HSE06+SOC run on In₀.₆₈₇₅Al₀.₃₁₂₅As₀.₂₅P₀.₇₅/In₀.₅₆₂₅Al₀.₄₃₇₅P₀.₆₂₅Sb₀.₃₇₅ interface (substrate: InP(001)) finished: conduction band offset of the second layer with respect to the first layer = 0.243 eV, valence band offset of the first layer with respect to the second layer = -0.502 eV, computed band gap Eg of the first layer = 1.644 eV, computed band gap Eg of the second layer = 1.384 eV
r2SCAN+rVV10 run on 4H SiC(11-20) on P63mc CdSe(11-20) finished: interface separation energy = 0.98 J/m², minimum distance across the interface d_min = 2.03 Å, interface dipole = -0.05 eV